- MgSc2Br6 (C2/m), sheet, 2 layers: r2SCAN+D3(BJ) cleavage energy E_cl 0.2 J/m2
- Pt5Co (#123): PBEsol calculated E_g 0.0 eV
- AlB4P3As2 (R3m), Sb substituting for As (4-fold site), 1 in 14: HSE06 calculated largest eigenvalue gap in the neighborhood of the Fermi level 0.884 eV, calculated energy gap between occupied and unoccupied states 0.884 eV
- Zn7MgS7Te (#1), neutral zinc-site vacancy (site 6 of 7), supercell of 32 atoms: r²SCAN (remark: doubtful: the moment doesn't fit the electron count, so bands are partly filled on this k-mesh) M_tot per cell 1.111 μB, max. atomic spin moment m_s 0.331 μB
- AuPt2Fe (#166): HSE12s calculated E_g 0.0 eV
- PdNi3N (C2/m), neutral N vacancy, 30-atom cell, from the pure elements: r²SCAN defect formation energy 0.4 eV
- CaMg2AsSb (P3m1), (11-20) surface, 6.7 Å film: PBEsol ionization energy 4.5 eV
- Ag2ScYSr2S2Se4 (#12): PBEsol bulk modulus B 57 GPa